At the HISS level, an N dangling bond (backed by three Ga) near the interface of SiO2 on the polar faces of Al0.25Ga0.75N (1.1 Å into the Al0.25Ga0.75N from interface 2, the N face, (000-1), of Al0.25Ga0.75N against SiO2) (remark: one site in one model; the same calculation in HSE06 failed its lab check on Si and SiC) shows a transition level above valence band of Al0.25Ga0.75N (0/-1) of 2.39 eV.
At the HSE level, a dangling bond on an N atom bonded to two Ga atoms and one Al atom close to the Al0.25Ga0.75N(0001)/Al2O3 interface (1.3 Å into the Al0.25Ga0.75N from interface 2, the N face, (000-1), of Al0.25Ga0.75N against Al2O3) (remark: one site in one model; this method failed its lab check on Si and SiC) shows a transition level above valence band of Al0.25Ga0.75N (0/-1) of 1.56 eV, a transition level below conduction band of Al0.25Ga0.75N (0/-1) of 2.15 eV, a transition level above valence band of amorphous Al2O3 (0/-1) of 2.59 eV and a transition level below conduction band of amorphous Al2O3 (0/-1) of 2.85 eV.
At the HSE level, V_N near the interfaces of Si3N4 on polar-terminated Al0.25Ga0.75N (3.3 Å into the Al0.25Ga0.75N from interface 2, the N face, (000-1), of Al0.25Ga0.75N against Si3N4, at a site bonded to 1 Al + 3 Ga) (remark: one site in one model; not converged with the cell's size; this method missed its lab check) shows a transition level above valence band of Al0.25Ga0.75N (+3/+1) of 0.96 eV, a transition level below conduction band of Al0.25Ga0.75N (+3/+1) of 2.77 eV, a transition level above valence band of amorphous Si3N4 (+3/+1) of 0.51 eV and a transition level below conduction band of amorphous Si3N4 (+3/+1) of 3.93 eV.